Within PBEsol, W replacing Sc (next to 3 Si and 3 Te) in rhombohedral Sc₈Si₃Te₄Se in R3̄m (1 of 16 replaced) is found to have a substitution energy E_sub of 3.24 eV. Within LDA, Au replacing Cd (next to 2 S and 2 Se) in orthorhombic ordered Cd₀.₇₅Zn₀.₂₅S₀.₇₅Se₀.₂₅ in Amm2 (1 of 12 replaced) (remark: doubtful: it includes the strain energy of another functional's geometry) is found to have a substitution energy E_sub of 2.12 eV. Within HSE06, Ag replacing Zn in tetragonal ordered Mg₀.₂₅Hg₀.₂₅Zn₀.₅Se in I4̄2m (1 of 8 replaced) (remark: doubtful: it includes the strain energy of another functional's geometry) is found to have a substitution energy E_sub of 2.43 eV. Ga replacing Zn (site 4 of 5) in trigonal ordered Mg₀.₁₂₅Hg₀.₂₅Zn₀.₆₂₅S in P3m1 (1 of 15 replaced) was studied in r2SCAN, where its substitution energy E_sub equals 1.39 eV. Within vdW-DF3-opt2, Mg replacing Hf in tetragonal Hf₂Ge in I4/mcm (1 of 16 replaced) (remark: doubtful: it includes the strain energy of another functional's geometry) is found to have a substitution energy E_sub of 1.73 eV. Within optB88-vdW, In substituting for Pb in SrPb2Te3 in C2/m (1 in 10) (remark: doubtful: it includes the strain energy of another functional's geometry) is found to have a substitution energy E_sub of 0.60 eV. Zr replacing Sc (next to 3 Ge, 10 Sc and 2 Te) in hexagonal Sc₁₀Ge₃Te₃ in P6̄2m (1 of 20 replaced) was studied in BLYP (remark: doubtful: it includes the strain energy of another functional's geometry), where its substitution energy E_sub equals 0.39 eV. Within r²SCAN+rVV10, Ga replacing Cu in tetragonal CuCr₂Te₄ in I4₁/amd (1 of 4 replaced) (remark: doubtful: it includes the strain energy of another functional's geometry) is found to have a substitution energy E_sub of -0.38 eV.